First-principles data

Task: estimate the transition-state theory on CCSD(T)//PBE0-D3(BJ) result for the gas-phase reaction SiMe2(NMe2)2 + H2O → SiMe2(NMe2)(OH) + HNMe2 (remark: not checked against measurements; the barrier from the reactants' complex may be much higher).
Answer: log10 of the rate per molecule in s⁻¹ under 100 Pa of the co-reactant (200 °C) -8.0, log10 of the rate per molecule in s⁻¹ under 100 Pa of the co-reactant (300 °C) -6.3 and log10 of the rate per molecule in s⁻¹ under 100 Pa of the co-reactant (400 °C) -5.0